a-InGaZnO4 (cooling rate 270 K/ps), O atom (bonded to 2 Ga and 1 Zn; 2.59 Å from the defect) at interstitial H (charge +1; as a hydroxyl; nearest metals Ga at 2.6 Å, Zn at 2.7 Å, In at 2.7 Å, In at 3.0 Å and In at 3.0 Å); r2SCAN meta-GGA (remark: such values missed their lab check; a learned potential made the glass; includes a lasting rearrangement of the glass); oxygen-17 quadrupolar coupling C_Q 4.96 MHz; quadrupolar asymmetry parameter η_Q 0.69